At the HSE06+D3(BJ) level, hexagonal InSe (space group No. 194) (started as wurtzite) shows a DOS within ~0.2 eV of E_F of 0.413 states/eV per atom and a mean Fermi velocity ⟨v_F⟩ of 7.329 10⁵ m/s. At the TPSS level, 2H-NbSe2 (space group P63/mmc) (+2% uniaxial strain along [11-20], other dimensions held) shows a DOS within ~0.2 eV of E_F of 0.969 states/eV per atom. At the rev-vdW-DF2 level, tetragonal Al₂GaLuO₆ (space group No. 123) shows a DOS within ~0.2 eV of E_F of 0.371 states/eV per atom. According to r2SCAN, orthorhombic TaTiVSi₃ (space group No. 44) has a DOS within ~0.2 eV of E_F of 0.644 states/eV per atom. At the rev-vdW-DF2 level, rhombohedral Sb₂Te₃ (space group No. 166) (+1.5% biaxial strain in the (10-10) plane, other dimensions held) shows a DOS within ~0.2 eV of E_F of 0.261 states/eV per atom, a total energy per atom referenced to zero strain of 3.921 meV atom⁻¹ and an average in-plane stress (tensile positive) of 1.297 GPa. At the rev-vdW-DF2 level, Cu5PdNi2 (space group I4/mmm) shows a DOS within ~0.2 eV of E_F of 0.708 states/eV per atom. At the r2SCAN+rVV10 level, cubic HgCa₃O (space group No. 221) shows a DOS within ~0.2 eV of E_F of 0.533 states/eV per atom. At the r2SCAN-L level, tetragonal RhReHf₂ (space group No. 123) (on the lattice of Hf2MnRh) shows a DOS within ~0.2 eV of E_F of 0.295 states/eV per atom and a mean Fermi velocity ⟨v_F⟩ of 4.602 10⁵ m/s. At the r2SCAN level, rhombohedral LiPdPt₂Sc₄ (space group No. 166) shows a DOS within ~0.2 eV of E_F of 0.714 states/eV per atom. At the LDA level, orthorhombic NbZr₂B₄ (space group No. 71) (on the lattice of Ti2NbB4) shows a DOS within ~0.2 eV of E_F of 0.325 states/eV per atom. At the LDA+SOC level, orthorhombic In₃S₄ (space group No. 65) shows a DOS within ~0.2 eV of E_F of 0.136 states/eV per atom. According to MS-B86bl, trigonal Al₄RhNi (space group No. 156) (remark: doubtful) has a DOS within ~0.2 eV of E_F of 0.426 states/eV per atom.